Simulation summary

compound  space group  method  mean bond length at the Pd site for 3-fold coordination [angstrom]
Lu4PdPt3P4  Fmm2  r2SCAN meta-GGA  2.347